Calculated properties

Crystal; Space group; System; Theory; Remark; Energy per atom referenced to the P4/mmm-ordered phase with 0% unlike pairs [meV atom⁻¹]
CoFe6Mn; P4/mmm, No. 123; ordered P4/mmm structure with 100% unlike-atom pairs; DFT-LDA; doubtful: it includes the strain energy of another functional's geometry; 6.650